Computed values

rhombohedral CoAgSb6 [R-3] was studied in HSE06, where its average volume per atom equals 24.3 Å^3/atom. cubic Hf2Co6B [Fm-3m] ((001) biaxial strain, ε = +1.5%) was studied in WC, where its E(ε) − E(0) equals 4.777 meV per atom and its ⟨σ∥⟩ (tension positive) equals 4.673 GPa.